First-principles data

At the DFT (PBEsol) level, AuAg<sub>9</sub>In<sub>2</sub> (P4/mmm, No. 123) (+2.4% biaxial strain in the (100) plane, other dimensions held) shows a mean nearest-neighbor separation of 2.916 Å, a distance from gold to the closest atom in its first coordination shell of 2.881 Å and a longest center-to-vertex distance in the Au coordination polyhedron of 2.964 Å.
According to TPSS, delta-titanium hydride has a density of states N(E) averaged over approximately E<sub>F</sub> ± 0.2 eV of 0.566 states/eV per atom and a Fermi-surface average of v<sub>F</sub> of 1.956 10⁵ m/s.
At the DFT (PBEsol) level, GaAl2N3 (Cmc21) (-0.8% biaxial strain in the (001) plane) shows an atomic volume of 10.6 Å3/atom.
According to DFT (PBEsol), magnesium sulfide (P6<sub>3</sub>mc, No. 186) (-2.25% biaxial strain in the (11-20) plane) has a length of lattice vector a of 3.970 Å, a cell length c of 12.67 Å, a calculated density of 2.114 g/cc, a mean nearest-neighbor separation of 2.428 Å, a distance from sulfur to the closest atom in its first coordination shell of 2.427 Å and a longest center-to-vertex distance in the S coordination polyhedron of 2.442 Å. Experiment gives unstrained MgS (Fm-3m) a density of 2.7 g/cm³.
According to MACE-MPA-0 (machine-learned potential), CoPdNi<sub>2</sub>Si<sub>8</sub> (Cm, No. 8) (remark: without LO-TO splitting) has a highest-frequency Γ mode without LO–TO splitting of 342 1/cm.
At the r2SCAN meta-GGA level, As<sub>2</sub>Sb<sub>2</sub>SeTe<sub>5</sub> (Pm, No. 6) (-0.5% biaxial strain in the (001) plane) (remark: doubtful: the k-points may have missed a band edge, or a crossing of bands) shows a theoretical E<sub>g</sub> of 0.26 eV.
At the optB88-vdW level, SnGeS2 (Cmc21) shows an atomic volume of 24.3 Å3/atom.
According to PET-OMat-S+D3(BJ) (machine-learned potential), NaInSe<sub>2</sub> (R-3m, No. 166) (+2.4% uniaxial strain along [1-100]) has a total energy per atom referenced to zero strain of 2.872 meV atom⁻¹ and a σ<sub>uniaxial</sub> (tensile > 0) of 1.617 GPa.
According to DFT (PBEsol), HfZrTiN3 (Imm2) has a density of states N(E) averaged over approximately E<sub>F</sub> ± 0.2 eV of 0.383 states/eV per atom.
According to DFT (PBE), PdNiGeSi (Pm, No. 6) (+3% biaxial strain in the (001) plane) has an atomic volume of 14.8 Å3/atom.
According to HSEsol, ScYAlN3 (P3m1) (on the lattice of ScInAlN3) has a theoretical E<sub>g</sub> of 1.10 eV.
At the PW91 level, ordered Cd<sub>0.25</sub>Mg<sub>0.75</sub>O (P3m1, No. 156) shows a directional harmonic mean hole mass ⟨1/m<sub>h</sub>*⟩⁻¹ of 1.123 m0.
At the CHGNet 0.3.0 (machine-learned potential) level, BST50 (Fm-3m, No. 225) (-1.5% uniaxial strain along [111]) shows an atomic volume of 12.6 Å3/atom.
At the PET-OMAD-S (machine-learned potential) level, LaB<sub>2</sub>C<sub>2</sub> (P4/mbm, No. 127) (+1% uniaxial strain along [110]) shows a total energy per atom referenced to zero strain of 1.766 meV atom⁻¹ and a σ<sub>uniaxial</sub> (tensile > 0) of 4.703 GPa.
At the DFT (PBEsol) level, aktashite (Cu<sub>6</sub>Hg<sub>3</sub>As<sub>4</sub>S<sub>12</sub>) (-2% uniaxial strain along [0001]) shows a directional harmonic mean hole mass ⟨1/m<sub>h</sub>*⟩⁻¹ of 0.214 m0, a total energy per atom referenced to zero strain of 2.134 meV atom⁻¹ and a σ<sub>uniaxial</sub> (tensile > 0) of -1.701 GPa.
According to DFT (PBEsol), Co<sub>2</sub>NiSi<sub>6</sub> (Fmmm, No. 69) has a density of states N(E) averaged over approximately E<sub>F</sub> ± 0.4 eV of 0.263 states/eV per atom.
At the PET-OMat-S (machine-learned potential) level, Sr<sub>4</sub>P<sub>3</sub> (I-43d, No. 220) shows a wavenumber of the lowest-lying optical phonon at the Brillouin zone centre (negative if imaginary) of 62.83 1/cm.
At the DFT (PBE) level, PrNi<sub>2</sub>Sb<sub>2</sub> (I4/mmm, No. 139) (remark: not the ground state) shows a calculated density of 8.091 g/cc, a mean nearest-neighbor separation of 2.691 Å, a length of lattice vector a of 4.362 Å, a cell length c of 10.82 Å and an average distance from the Sb site to its 5 nearest neighbors of 2.594 Å.
At the PBEsol+U level, Na<sub>6</sub>MnTe<sub>4</sub> (P6<sub>3</sub>mc, No. 186) (spins ferromagnetic) shows a max. atomic spin moment m<sub>s</sub> of 4.372 Bohr magnetons.
At the DFT (PBEsol) level, Li<sub>4</sub>TaCo<sub>3</sub>O<sub>8</sub> (R-3m, No. 166) (-4.5% uniaxial strain along [0001], other dimensions held) (remark: doubtful) shows a magnetization M of 0.62 μ_B/atom.
At the DFT (PBEsol) level, Ni<sub>2</sub>MnGa (I4/mmm, No. 139) (+1.5% uniaxial strain along [100]) shows a cell length c of 6.589 Å, a calculated density of 8.629 g/cc, a mean nearest-neighbor separation of 2.488 Å, a distance from nickel to the closest atom in its first coordination shell of 2.487 Å, a longest center-to-vertex distance in the Ni coordination polyhedron of 2.659 Å and an avg. transverse strain ε<sub>T</sub> of -0.525 %. Experiment gives unstrained Ni2MnGa (cubic austenite, Fm-3m) a density of 8.1 g/cm³ (single crystal, composition close to stoichiometric). Experiment gives unstrained Ni2MnGa (non-modulated tetragonal martensite, I4/mmm) a = 3.852, c = 6.58 Å.
According to RPBE, ω-titanium has a density of states N(E) averaged over approximately E<sub>F</sub> ± 0.2 eV of 0.924 states/eV per atom and a Fermi-surface average of v<sub>F</sub> of 2.352 10⁵ m/s.
According to Tersoff (force field), wurtzite GaAs (P63mc) (+2% biaxial strain in the (10-10) plane) has a total energy per atom referenced to zero strain of 7.629 meV atom⁻¹ and a half-trace of the in-plane stress tensor (compression negative) of 2.652 GPa.
At the DFT (PBEsol) level, BaPbHf<sub>2</sub>O<sub>6</sub> (P4/mmm, No. 123) (-0.8% biaxial strain in the (001) plane) shows an atomic volume of 13.9 Å3/atom.
According to DFT (PBEsol), Al<sub>2</sub>Cu (C2/m, No. 12) has a density of states N(E) averaged over approximately E<sub>F</sub> ± 0.2 eV of 0.307 states/eV per atom.
According to SevenNet-l3i5 (machine-learned potential), ScCu<sub>3</sub>In<sub>2</sub>O<sub>6</sub> (C2/m, No. 12) has an isotropic shear modulus μ (Hill approximation) of 35.89 GPa, an E<sub>Hill</sub> of 98.07 GPa, a ν<sub>H</sub> of 0.366, a polycrystalline longitudinal sound velocity of 5.498 km/s, a S-wave velocity of the polycrystalline material of 2.526 km/s and a Debye temperature (elastic) of 353.2 K.
At the LDA+U level, Ca<sub>3</sub>MnO<sub>4</sub> (C2/m, No. 12) (+1% biaxial strain in the (010) plane) shows an atomic volume of 12.6 Å3/atom.
According to rev-vdW-DF2, Mn2AsCl (P4mm) (+2.4% biaxial strain in the (001) plane, other dimensions held) (remark: doubtful) has a density of states N(E) averaged over approximately E<sub>F</sub> ± 0.4 eV of 0.311 states/eV per atom.
At the DFT-LDA level, ordered Ge<sub>0.5</sub>Si<sub>2.5</sub>N<sub>4</sub> (Pm, No. 6) (-3.6% biaxial strain in the (100) plane, other dimensions held) shows a theoretical minimum direct band gap of 4.634 eV.
According to PBE+D3(BJ), InGaSeTe (R3m) (remark: doubtful: the gap is so narrow that the bands may be inverted) has a directional harmonic mean hole mass ⟨1/m<sub>h</sub>*⟩⁻¹ of 0.091 m0.
At the GLLB-SC level, alpha-beryllium bromide (-2.4% uniaxial strain along [001]) shows a theoretical minimum direct band gap of 8.773 eV.
According to DFT (PBEsol), ordered CoSi<sub>0.25</sub>Ge<sub>0.75</sub> (R3, No. 146) (+2% biaxial strain in the (0001) plane) has an atomic volume of 11.9 Å3/atom.